DFT results

When tetragonal IrRhCo<sub>2</sub> intermetallic in I-4m2 is calculated with DFT-PBEsol (remark: without LO-TO splitting), the highest optical phonon frequency at Γ is 246 cm^-1.
We ran PET-OMAD-S (machine-learned potential) on monoclinic La<sub>2</sub>AgGa<sub>10</sub> intermetallic in C2/m (remark: doubtful: this method may have relaxed the cell to another structure than the given one; without LO-TO splitting) and found that its highest optical phonon frequency at Γ is 237 cm^-1.
We ran PET-MAD-S 1.6 (machine-learned potential) on monoclinic Ca<sub>2</sub>Pd<sub>6</sub>Ga intermetallic in C2/m (remark: without LO-TO splitting) and found that its highest optical phonon frequency at Γ is 280 cm^-1.
When monoclinic NiAu<sub>2</sub>Sn<sub>4</sub> intermetallic in C2/m is calculated with PET-OMat-S (machine-learned potential) (remark: without LO-TO splitting), the highest optical phonon frequency at Γ is 193 cm^-1.
We ran DFT-PBEsol on tetragonal Mg<sub>4</sub>MnPd<sub>5</sub> intermetallic in P4/mmm (remark: not the ground state; without LO-TO splitting) and found that its highest optical phonon frequency at Γ is 303 cm^-1.
When CoPSe in Pca21 is calculated with MACE-MPA-0 (machine-learned potential) (remark: without LO-TO splitting), the highest optical phonon frequency at Γ is 347 cm^-1.
We ran DFT-PBEsol on monoclinic indium gallium aluminum phosphide InGa<sub>2</sub>Al<sub>3</sub>P<sub>6</sub> in C2 (remark: without LO-TO splitting) and found that its highest optical phonon frequency at Γ is 436 cm^-1.
We ran PET-OMat-S (machine-learned potential) on tetragonal Ga<sub>2</sub>Sn<sub>2</sub>Bi intermetallic in I4/mmm (remark: without LO-TO splitting) and found that its highest optical phonon frequency at Γ is 138 cm^-1.